Computed values

r2SCAN, from the optical spectrum run on V6MoMn in P4/mmm, tetragonal finished: plasma energy of the free electrons = 5.32 eV
r2SCAN, from the optical spectrum run on C11b TaNi2 finished: plasma energy of the free electrons = 4.25 eV
r2SCAN, from the optical spectrum run on Ti2SiN in P63/mmc, hexagonal finished: plasma energy of the free electrons = 4.94 eV
r2SCAN, from the optical spectrum run on hexagonal Sc3In finished: plasma energy of the free electrons = 2.38 eV
r2SCAN+rVV10, from the optical spectrum run on CoHf6N4 in Cmcm finished: plasma energy of the free electrons = 3.41 eV
r2SCAN, from the optical spectrum run on Tb3Co2Ge3 in Cmcm, orthorhombic, wavelength: 633, thickness: 10 finished: plasma energy of the free electrons = 1.92 eV
r2SCAN, from the optical spectrum run on Y4Bi3Te in I4/mmm finished: plasma energy of the free electrons = 3.36 eV
r2SCAN, from the optical spectrum run on Pd20Te7 in R-3, rhombohedral finished: plasma energy of the free electrons = 2.30 eV
r2SCAN, from the optical spectrum run on AcHg2 in P6/mmm finished: plasma energy of the free electrons = 4.73 eV
r2SCAN, from the optical spectrum run on Ba2ScAs2 in Ibam finished: plasma energy of the free electrons = 1.45 eV
r2SCAN, from the optical spectrum run on ErFe2Al in Pmma, orthorhombic finished: plasma energy of the free electrons = 3.47 eV
r2SCAN, from the optical spectrum run on BaPd2Sn in Pmmn finished: plasma energy of the free electrons = 4.15 eV
r2SCAN, from the optical spectrum run on Fe7Co in Im-3m, cubic, wavelength: 633, thickness: 10 finished: plasma energy of the free electrons = 6.21 eV
r2SCAN, from the optical spectrum run on LuIr7 in Fm-3m, cubic finished: plasma energy of the free electrons = 7.32 eV
r2SCAN, from the optical spectrum run on MnP-type platinum monogermanide finished: plasma energy of the free electrons = 4.55 eV
r2SCAN+rVV10, from the optical spectrum run on Zr7N8 in C2/m, monoclinic finished: plasma energy of the free electrons = 4.70 eV